Formula	System	Functional	min. Zn-Ru interatomic distance, d_min [Å]	Minimum Zn–Zn separation [Å]	net atomic charge of the Zn solute from Bader analysis [e]	Change in grain boundary normal expansion with respect to the clean boundary [Å]
Zn-decorated (10-12)[1-210] symmetric tilt grain boundary in hcp Ru	occupying Ru lattice sites, 5.84 solutes per nm²	r²SCAN	2.54	2.70	0.25	-0.12